First-principles data

amorphous In-Ga oxide (In:Ga = 1:5), O atom (bonded to 3 Ga; 3.23 Å from the defect) at interstitial H (charge -1; as a hydroxyl; nearest metals In at 2.5 Å, Ga at 2.6 Å, Ga at 2.6 Å, In at 3.0 Å and Ga at 3.2 Å) by LAK on r2SCAN geometries (remark: such values missed their lab check; a learned potential made the glass; metals trap two of the electrons, and in HSE06 such forms are almost never as stable as charge +1) => ¹⁷O NMR quadrupolar coupling parameter C_Q 5.32 MHz
amorphous In-Ga-O with In:Ga = 1:1, O atom (bonded to 1 In and 3 Ga; 2.95 Å from the defect) at an O vacancy holding two H (charge +2; as one H on metal and a hydroxyl; the missing O was bonded to 3 Ga; nearest metals Ga at 1.9 Å, Ga at 2.0 Å, Ga at 2.4 Å, In at 3.3 Å and Ga at 3.3 Å) by HSE06 on r2SCAN geometries (remark: such values missed their lab check; a learned potential made the glass) => ¹⁷O NMR quadrupolar coupling parameter C_Q -3.40 MHz
amorphous In-Ga-Zn-O (In:Ga:Zn = 5:1:6), O atom (bonded to 3 In and 1 Zn; 3.22 Å from the defect) at an O vacancy (charge 0; the missing O was bonded to 1 In and 3 Zn; nearest metals In at 1.8 Å, Zn at 1.9 Å, Zn at 2.1 Å, Zn at 2.7 Å and Zn at 3.7 Å) by LAK on r2SCAN geometries (remark: such values missed their lab check; a learned potential made the glass) => ¹⁷O NMR quadrupolar coupling parameter C_Q 1.84 MHz
amorphous In-Zn-O with In:Zn = 2:1, O atom (bonded to 3 In; 2.91 Å from the defect) at an O vacancy holding one H (charge -1; as H on metal; the missing O was bonded to 3 In and 1 Zn; nearest metals In at 1.8 Å, In at 2.3 Å, Zn at 2.7 Å, In at 3.7 Å and In at 3.8 Å) by DFT (r2SCAN) (remark: such values missed their lab check; a learned potential made the glass; it may ionize in a larger cell; metals trap two of the electrons, and in HSE06 such forms are almost never as stable as charge +1) => ¹⁷O NMR quadrupolar coupling parameter C_Q 4.36 MHz, EFG asymmetry parameter η 0.68
amorphous In-Ga-Zn-O (In:Ga:Zn = 5:1:3), O atom (bonded to 2 In and 2 Zn; 2.46 Å from the defect) at an O vacancy (charge +2; the missing O was bonded to 1 In and 3 Zn; nearest metals Zn at 2.2 Å, In at 2.2 Å, Zn at 2.3 Å, Zn at 2.3 Å and In at 2.8 Å) by HSE06 on r2SCAN geometries (remark: such values missed their lab check; a learned potential made the glass) => ¹⁷O NMR quadrupolar coupling parameter C_Q 1.92 MHz
amorphous In-Zn-O with In:Zn = 1:2, O atom (bonded to 2 In and 2 Zn at 2.04 to 2.19 Å), defect-free, quenched sample 4 by r2SCAN with semicore states (remark: such values missed their lab check; a learned potential made the glass) => ¹⁷O NMR quadrupolar coupling parameter C_Q 3.19 MHz
amorphous Ga-Zn oxide (Ga:Zn = 2:1), O atom (bonded to 3 Ga; 3.70 Å from the defect) at an O vacancy holding one H (charge -1; as H on metal; the missing O was bonded to 2 Ga and 1 Zn; nearest metals Ga at 1.6 Å, Zn at 1.8 Å, Ga at 3.1 Å, Zn at 3.4 Å and Ga at 3.5 Å) by LAK on r2SCAN geometries (remark: such values missed their lab check; a learned potential made the glass; metals trap two of the electrons) => ¹⁷O NMR quadrupolar coupling parameter C_Q 4.54 MHz
low-density a-InGaZnO₄ (ρ = 5.53 g/cm³), O atom (bonded to 3 In; to 4 In without the defect; 2.52 Å from the defect) at an O vacancy holding two H (charge 0; as two H on metals; the missing O was bonded to 3 In and 1 Ga; nearest metals Ga at 1.9 Å, In at 2.3 Å, In at 2.4 Å, In at 2.8 Å and Zn at 3.3 Å) by LAK on r2SCAN geometries (remark: such values missed their lab check; a learned potential made the glass; includes a lasting rearrangement of the glass) => ¹⁷O NMR quadrupolar coupling parameter C_Q -3.88 MHz
amorphous In-Ga-Zn-O (In:Ga:Zn = 1:4:1), O atom (bonded to 2 In, 1 Ga and 1 Zn; 3.39 Å from the defect) at an O vacancy holding one H (charge +1; as H on metal; the missing O was bonded to 2 Ga; nearest metals Ga at 1.8 Å, Ga at 2.4 Å, Zn at 2.7 Å, Ga at 2.9 Å and Zn at 3.0 Å) by LAK on r2SCAN geometries (remark: such values missed their lab check; a learned potential made the glass) => ¹⁷O NMR quadrupolar coupling parameter C_Q -3.06 MHz
amorphous In-Ga-Zn oxide (In:Ga:Zn = 2:1:3), O atom (bonded to 2 In and 1 Ga; 3.12 Å from the defect) at an O vacancy with one H 2.6 Å away (charge -1; as H on metal; the missing O was bonded to 3 In and 1 Zn; the metals nearest to the vacant site are In at 1.8 Å, Zn at 2.3 Å, In at 2.3 Å, In at 2.6 Å and Zn at 2.8 Å) by LAK on r2SCAN geometries (remark: such values missed their lab check; a learned potential made the glass; it may ionize in a larger cell; metals trap two of the electrons, and in HSE06 such forms are almost never as stable as charge +1) => ¹⁷O NMR quadrupolar coupling parameter C_Q 4.54 MHz
amorphous In-Zn-O with In:Zn = 1:1, O atom (of a hydroxyl; neighbours In at 2.11 Å (which has 5 O), In at 2.28 Å (5 O), In at 2.36 Å (5 O); H at 1.009 Å; 1.01 Å from the defect) at an O vacancy holding two H (charge +2; as one H on metal and a hydroxyl; the missing O was bonded to 3 In; nearest metals In at 1.9 Å, In at 2.3 Å, In at 2.7 Å, Zn at 3.3 Å and Zn at 3.4 Å) by HSE06 on r2SCAN geometries (remark: such values missed their lab check; a learned potential made the glass; includes a lasting rearrangement of the glass; the sign means little, as η is near 1) => ¹⁷O NMR quadrupolar coupling parameter C_Q 4.27 MHz, EFG asymmetry parameter η 0.79
amorphous Ga-Zn-O with Ga:Zn = 1:1, O atom (bonded to 4 Zn; 3.10 Å from the defect) at an O vacancy holding one H (charge -1; as H on metal; the missing O was bonded to 1 Ga and 3 Zn; nearest metals Ga at 1.8 Å, Zn at 2.6 Å, Zn at 2.6 Å, Zn at 2.7 Å and Ga at 2.8 Å) by LAK on r2SCAN geometries (remark: such values missed their lab check; a learned potential made the glass; metals trap two of the electrons; includes a lasting rearrangement of the glass; the sign means little, as η is near 1) => ¹⁷O NMR quadrupolar coupling parameter C_Q 1.84 MHz
amorphous In-Ga-O with In:Ga = 2:1, O atom (bonded to 4 In; 3.78 Å from the defect) at interstitial H (charge -1; as a hydroxyl; nearest metals In at 2.4 Å, Ga at 2.4 Å, In at 2.6 Å, In at 2.6 Å and In at 3.1 Å) by LAK on r2SCAN geometries (remark: such values missed their lab check; a learned potential made the glass; metals trap two of the electrons, and in HSE06 such forms are almost never as stable as charge +1; includes a lasting rearrangement of the glass) => ¹⁷O NMR quadrupolar coupling parameter C_Q 1.89 MHz
amorphous In-Ga-Zn-O (In:Ga:Zn = 2:1:1), O atom (bonded to 2 In and 1 Ga; 3.60 Å from the defect) at an O vacancy holding one H (charge -1; as H on metal; the missing O was bonded to 1 In, 1 Ga and 1 Zn; nearest metals Ga at 1.5 Å, In at 1.8 Å, Zn at 2.1 Å, In at 3.6 Å and In at 3.6 Å) by DFT (r2SCAN) (remark: such values missed their lab check; a learned potential made the glass; it may ionize in a larger cell; metals trap two of the electrons, and in HSE06 such forms are almost never as stable as charge +1) => ¹⁷O NMR quadrupolar coupling parameter C_Q 5.02 MHz, EFG asymmetry parameter η 0.50
amorphous In-Ga-Zn-O (In:Ga:Zn = 2:3:1), O atom (neighbours Ga at 1.86 Å (which has 5 O), Ga at 1.92 Å (3 O), In at 2.21 Å (6 O); 2.36 Å from the defect) at an O vacancy with one H 2.9 Å away (charge -1; as H on metal; the missing O was bonded to 1 In and 2 Ga; the metals nearest to the vacant site are Ga at 1.4 Å, Ga at 1.6 Å, In at 2.2 Å, Ga at 2.8 Å and Ga at 3.5 Å) by LAK on r2SCAN geometries (remark: such values missed their lab check; a learned potential made the glass; metals trap two of the electrons, and in HSE06 such forms are almost never as stable as charge +1) => ¹⁷O NMR quadrupolar coupling parameter C_Q 6.62 MHz, EFG asymmetry parameter η 0.29
amorphous Ga-Zn oxide (Ga:Zn = 1:2), O atom (bonded to 4 Zn; 3.55 Å from the defect) at interstitial H (charge -1; as a hydroxyl; nearest metals Zn at 2.4 Å, Ga at 2.6 Å, Zn at 2.6 Å, Ga at 2.6 Å and Zn at 3.0 Å) by HSE06 on r2SCAN geometries (remark: such values missed their lab check; a learned potential made the glass; metals trap two of the electrons, and in HSE06 such forms are almost never as stable as charge +1) => ¹⁷O NMR quadrupolar coupling parameter C_Q 1.22 MHz
amorphous In-Zn oxide (In:Zn = 1:5), O atom (bonded to 2 In and 2 Zn; 2.73 Å from the defect) at an O vacancy (charge +2; the missing O was bonded to 1 In and 3 Zn; nearest metals Zn at 2.2 Å, In at 2.3 Å, Zn at 2.3 Å, Zn at 2.5 Å and Zn at 3.3 Å) by LAK on r2SCAN geometries (remark: such values missed their lab check; a learned potential made the glass) => ¹⁷O NMR quadrupolar coupling parameter C_Q 2.57 MHz
amorphous In-Ga-Zn-O (In:Ga:Zn = 4:1:1), O atom (bonded to 3 In, 1 Ga and 1 Zn; to 3 In and 1 Ga without the defect; 2.65 Å from the defect) at an O vacancy holding two H (charge 0; as two H on metals; the missing O was bonded to 3 In and 1 Zn; nearest metals In at 2.2 Å, Zn at 2.2 Å, In at 2.3 Å, In at 2.5 Å and Ga at 3.2 Å) by LAK on r2SCAN geometries (remark: such values missed their lab check; a learned potential made the glass) => ¹⁷O NMR quadrupolar coupling parameter C_Q -1.88 MHz
amorphous In-Ga-Zn-O (In:Ga:Zn = 1:3:6), O atom (bonded to 1 Ga and 2 Zn; to 1 In, 1 Ga and 1 Zn without the defect; 3.77 Å from the defect) at an O vacancy (charge +2; the missing O was bonded to 2 Ga and 2 Zn; nearest metals Zn at 2.1 Å, Ga at 2.5 Å, Zn at 2.5 Å, Ga at 3.3 Å and Ga at 3.3 Å) by DFT (r2SCAN) (remark: such values missed their lab check; a learned potential made the glass; includes a lasting rearrangement of the glass) => ¹⁷O NMR quadrupolar coupling parameter C_Q 4.54 MHz, EFG asymmetry parameter η 0.68
amorphous In-Ga oxide (In:Ga = 1:2), O atom (bonded to 2 In and 1 Ga at 1.85 to 2.09 Å), defect-free, quenched sample 8 by r2SCAN with semicore states (remark: such values missed their lab check; a learned potential made the glass) => ¹⁷O NMR quadrupolar coupling parameter C_Q 5.88 MHz
amorphous In-Zn-O with In:Zn = 1:3, O atom (bonded to 4 Zn; 3.17 Å from the defect) at an O vacancy holding one H (charge -1; as H on metal; the missing O was bonded to 3 In and 1 Zn; nearest metals Zn at 1.8 Å, In at 1.9 Å, Zn at 2.0 Å, In at 2.8 Å and In at 3.7 Å) by HSE06 on r2SCAN geometries (remark: such values missed their lab check; a learned potential made the glass; it may ionize in a larger cell; metals trap two of the electrons, and in HSE06 such forms are almost never as stable as charge +1; includes a lasting rearrangement of the glass) => ¹⁷O NMR quadrupolar coupling parameter C_Q 1.91 MHz
amorphous In-Ga-O with In:Ga = 3:1, O atom (bonded to 4 In at 2.17 to 2.31 Å), defect-free, quenched sample 6 by LAK on r2SCAN geometries (remark: such values missed their lab check; a learned potential made the glass) => ¹⁷O NMR quadrupolar coupling parameter C_Q -1.55 MHz
amorphous In-Zn-O with In:Zn = 5:1, O atom (bonded to 4 In; 3.10 Å from the defect) at interstitial H (charge +1; as a hydroxyl; nearest metals In at 2.7 Å, Zn at 2.7 Å, In at 2.8 Å, In at 2.9 Å and In at 3.2 Å) by LAK on r2SCAN geometries (remark: such values missed their lab check; a learned potential made the glass; includes a lasting rearrangement of the glass) => ¹⁷O NMR quadrupolar coupling parameter C_Q -1.31 MHz
amorphous In-Ga-Zn-O (In:Ga:Zn = 2:1:2), O atom (bonded to 2 Ga and 2 Zn; 2.37 Å from the defect) at interstitial H (charge -1; as H on metal; nearest metals Zn at 1.6 Å, Ga at 1.8 Å, In at 2.8 Å, In at 3.1 Å and In at 3.3 Å) by DFT (r2SCAN) (remark: such values missed their lab check; a learned potential made the glass; usually not the lowest form at this charge; the sign means little, as η is near 1) => ¹⁷O NMR quadrupolar coupling parameter C_Q -3.24 MHz, EFG asymmetry parameter η 0.95
amorphous Ga-Zn oxide (Ga:Zn = 1:5), O atom (bonded to 4 Zn; 3.22 Å from the defect) at an O vacancy (charge 0; the missing O was bonded to 4 Zn; nearest metals Zn at 1.3 Å, Zn at 1.7 Å, Zn at 1.8 Å, Zn at 2.9 Å and Zn at 3.5 Å) by LAK on r2SCAN geometries (remark: such values missed their lab check; a learned potential made the glass) => ¹⁷O NMR quadrupolar coupling parameter C_Q -1.64 MHz
amorphous In-Ga-Zn-O (In:Ga:Zn = 3:1:1), O atom (bonded to 3 In; 3.56 Å from the defect) at an O vacancy holding one H (charge -1; as H on metal; the missing O was bonded to 3 In and 1 Ga; nearest metals Ga at 1.6 Å, In at 1.8 Å, In at 2.3 Å, In at 2.7 Å and In at 3.4 Å) by DFT (r2SCAN) (remark: such values missed their lab check; a learned potential made the glass; metals trap two of the electrons, and in HSE06 such forms are almost never as stable as charge +1) => ¹⁷O NMR quadrupolar coupling parameter C_Q 4.75 MHz, EFG asymmetry parameter η 0.30
amorphous In-Ga-Zn-O (In:Ga:Zn = 3:1:2), O atom (bonded to 2 In and 2 Zn; 3.04 Å from the defect) at an O vacancy holding one H (charge -1; as H on metal; the missing O was bonded to 1 In, 1 Ga and 2 Zn; nearest metals Ga at 2.0 Å, Zn at 2.1 Å, Zn at 2.1 Å, In at 2.5 Å and Ga at 3.3 Å) by HSE06 on r2SCAN geometries (remark: such values missed their lab check; a learned potential made the glass; it may ionize in a larger cell; metals trap two of the electrons, and in HSE06 such forms are almost never as stable as charge +1) => ¹⁷O NMR quadrupolar coupling parameter C_Q -1.69 MHz
amorphous In-Ga-Zn-O (In:Ga:Zn = 1:1:2), O atom (bonded to 1 Ga and 2 Zn; 3.90 Å from the defect) at an O vacancy holding one H (charge -1; as H on metal; the missing O was bonded to 2 In and 2 Zn; nearest metals Zn at 1.7 Å, Zn at 2.0 Å, In at 2.1 Å, In at 2.1 Å and In at 3.1 Å) by HSE06 on r2SCAN geometries (remark: such values missed their lab check; a learned potential made the glass; it may ionize in a larger cell; metals trap two of the electrons, and in HSE06 such forms are almost never as stable as charge +1) => ¹⁷O NMR quadrupolar coupling parameter C_Q 4.76 MHz
amorphous Ga2O3, O atom (bonded to 3 Ga at 1.90 to 2.12 Å), defect-free, quenched sample 7 by r2SCAN with semicore states (remark: such values missed their lab check; a learned potential made the glass) => ¹⁷O NMR quadrupolar coupling parameter C_Q 5.27 MHz